Simulation summary

LaYAuZn (110) surface [P4mm], 10.2 Å thick film
functional: vdW-DF-C09
average DOS within approximately ±0.2 eV of the Fermi level: 0.958 states/eV per atom

ordered Mg<sub>0.5</sub>Hg<sub>0.5</sub>S, (010) slab, film thickness ~9 Å, plane indexed on the ordered lattice, Cd replacing the outermost Hg atoms
functional: GGA-PBEsol
VBM depth below vacuum: 6.0 eV

FrLuS<sub>2</sub> [P6<sub>3</sub>/mmc]
functional: GGA-PBEsol
remark: without LO-TO splitting
maximum zone-center phonon frequency (no LO-TO splitting): 281 cm^-1

CsCl-type RhIn [Pm-3m], Sn substituting for In, 1 in 16
functional: r2SCAN+SOC
average DOS within approximately ±0.4 eV of the Fermi level: 0.511 states/eV per atom